DFT results

Bi3 Ca1 K2 [P63/mmc, #194], nonmagnetic calculation by DFT-PBE => formation energy -0.51 eV/atom
As2 Hf1 Li1 [R-3m, #166], nonmagnetic calculation by DFT-r2SCAN => shear modulus 18 GPa, Young's modulus 48 GPa
LaB2N3 [Cm] by DFT-r2SCAN => formation energy -1.49 eV/atom
KLaCo2O6 [C2/c] by DFT-r2SCAN => magnetic moment 0.00 μB/atom